Simulation summary

wurtzite AlN [P6$_3$mc, no. 186], substitutional B on the Al site adjacent to substitutional Zr on the Al site, charge -1, spin 1, about Cs symmetry, nucleus: Zr with 5 N at 2.13 to 2.60 Å, part of the defect and with the most spin
functional: r2SCAN on HSE06 geometries
remark: sensitive to the k-mesh
net spin within the atom's Voronoi cell: 0.939 electrons